[r2SCAN meta-GGA] hexagonal Sc3RuPd2Ga3 (P-62m): unscreened free-carrier plasma energy ħω_p = 3.15 eV, minimum unscreened plasma energy over polarizations = 2.46 eV, lowest plasmon frequency = 14.14 eV, opaque-surface solar absorptance α_sol = 46 %, luminous transmittance of a 10 nm thick film = 27 %, energy width ΔE of the hyperbolic window = 0.00 eV
[r2SCAN meta-GGA] orthorhombic HfTi3Ru4 (Pmmm): unscreened free-carrier plasma energy ħω_p = 4.56 eV, minimum unscreened plasma energy over polarizations = 4.46 eV, lowest plasmon frequency = 10.62 eV, opaque-surface solar absorptance α_sol = 44 %, luminous transmittance of a 10 nm thick film = 11 %, energy width ΔE of the hyperbolic window = 0.00 eV
[r2SCAN meta-GGA] hexagonal Ni2Nb9S6 (P-62m): unscreened free-carrier plasma energy ħω_p = 1.41 eV, minimum unscreened plasma energy over polarizations = 0.78 eV, lowest plasmon frequency = 8.88 eV, opaque-surface solar absorptance α_sol = 48 %, luminous transmittance of a 10 nm thick film = 24 %, energy width ΔE of the hyperbolic window = 0.00 eV
[r2SCAN meta-GGA] tetragonal Ca6As3O2 (I4/mmm): unscreened free-carrier plasma energy ħω_p = 1.93 eV, minimum unscreened plasma energy over polarizations = 1.57 eV, lowest plasmon frequency = 1.17 eV, width of the transparent region above the plasmon frequency = 1.31 eV, opaque-surface solar absorptance α_sol = 76 %, luminous transmittance of a 10 nm thick film = 91 %
[r2SCAN+rVV10] BaHfBi2 (R-3m): unscreened free-carrier plasma energy ħω_p = 2.18 eV, minimum unscreened plasma energy over polarizations = 1.92 eV, lowest plasmon frequency = 10.56 eV, opaque-surface solar absorptance α_sol = 56 %, luminous transmittance of a 10 nm thick film = 39 %, energy width ΔE of the hyperbolic window = 0.00 eV
[r2SCAN+U] tetragonal Ba2FeO4 (I4/mmm): unscreened free-carrier plasma energy ħω_p = 2.13 eV, minimum unscreened plasma energy over polarizations = 0.32 eV, lowest plasmon frequency = 1.23 eV, interband absorption onset energy = 0.37 eV, width of the transparent region above the plasmon frequency = 0.43 eV, opaque-surface solar absorptance α_sol = 74 %
[r2SCAN meta-GGA] La2Ir5Ga2 (R-3m): unscreened free-carrier plasma energy ħω_p = 2.46 eV, minimum unscreened plasma energy over polarizations = 2.33 eV, lowest plasmon frequency = 12.56 eV, plasmonic quality factor −ε_1/ε_2 at 633 nm = 0.23, opaque-surface solar absorptance α_sol = 37 %, luminous transmittance of a 10 nm thick film = 21 %
[r2SCAN meta-GGA] In9Ga2Bi (P4/mmm): unscreened free-carrier plasma energy ħω_p = 7.77 eV, minimum unscreened plasma energy over polarizations = 7.58 eV, lowest plasmon frequency = 11.38 eV, plasmonic quality factor −ε_1/ε_2 at 633 nm = 1.8, opaque-surface solar absorptance α_sol = 12 %, luminous transmittance of a 10 nm thick film = 13 %